Simulation summary

Within harmonic transition-state theory on r2SCAN+rVV10//rev-vdW-DF2, the surface step AlH(CH3)2Cl* + TaCl4* → Ta(CH3)Cl4* + AlH(CH3)Cl* on the aluminum-terminated (110) face of Al3Ta (remark: the same calculation in rev-vdW-DF2 missed its lab check on barriers; the saddle is only one stage's, and another may be higher; the barrier may be too low, as DFT didn't follow the whole path; DFT didn't follow the whole path) is found to have a log10 kb (s⁻¹ per site, unit coverages) at 300 °C of -1.7. Within harmonic transition-state theory on optB88-vdW//rev-vdW-DF2, the dissociation of adsorbed SiH2I2 into adsorbed SiHI2 and H on the Co/Si-terminated CoSi(100) surface (remark: the same calculation in rev-vdW-DF2 missed its lab check on barriers; it probably has a faster way to split; an earlier saddle may be higher) is found to have a log10 kb (s⁻¹ per site, unit coverages) at 300 °C of 7.1 and a base-10 logarithm of the reactive sticking coefficient at 300 °C of 0.0. Within harmonic transition-state theory on r2SCAN+rVV10//rev-vdW-DF2, the reaction Ti(CH3)Cl3* → TiCl3* + CH3* on Al-terminated γ-TiAl(110) (remark: the same calculation in rev-vdW-DF2 missed its lab check on barriers; the energy of spin polarization is rev-vdW-DF2's; the slab's lower magnetic state isn't used) is found to have a log10 kb (s⁻¹ per site, unit coverages) at 300 °C of 10.2. the dissociation of Mo(N(CH3)2)4* into Mo(CH3NCH2)(N(CH3)2)3* and H* on Mo(110) with 14.3 preadsorbed Si atoms per nm² (lateral cell area: 1.75 nm²) was studied in harmonic transition-state theory on optB88-vdW//rev-vdW-DF2 (remark: the same calculation in rev-vdW-DF2 missed its lab check on clean surfaces' barriers; an adsorbed state may be short-lived; the surface itself rearranges), where its log10 kb (s⁻¹ per site, unit coverages) at 300 °C equals -0.2. Within harmonic transition-state theory on optB88-vdW//rev-vdW-DF2, the Langmuir–Hinshelwood reaction between NH3* and Br* giving NH2* and HBr* on Mo/N-terminated beta-Mo2N(001) (remark: the same calculation in rev-vdW-DF2 missed its lab check on barriers) is found to have a log10 kb (s⁻¹ per site, unit coverages) at 300 °C of 11.9. Within harmonic transition-state theory on rev-vdW-DF2, decomposition of surface-bound SiF2I2 to SiF2I* and I* on Ru/Si-terminated CsCl-type RuSi (110) (remark: this method missed its lab check on barriers; it probably has a faster way to split) is found to have a log10 kb (s⁻¹ per site, unit coverages) at 300 °C of -4.7 and a base-10 logarithm of the reactive sticking coefficient at 300 °C of 0.0. CH3NH(ads) → CH3(ads) + NH(ads) on PtSi(011) with Si termination, axes b < a < c was studied in harmonic transition-state theory on r2SCAN+rVV10//rev-vdW-DF2 (remark: the same calculation in rev-vdW-DF2 missed its lab check on barriers; the surface itself rearranges), where its log10 kb (s⁻¹ per site, unit coverages) at 300 °C equals -13.3. the elementary step star-C4(ads) → CCC(ads) + C(ads) on the Si termination of CoSi2(111) (star-C4: three bare carbon atoms around a fourth) was studied in harmonic transition-state theory on optB88-vdW//rev-vdW-DF2 (remark: the same calculation in rev-vdW-DF2 missed its lab check on barriers; the surface itself rearranges; a lower minimum than the products' lies just after the saddle), where its log10 kb (s⁻¹ per site, unit coverages) at 300 °C equals 4.2.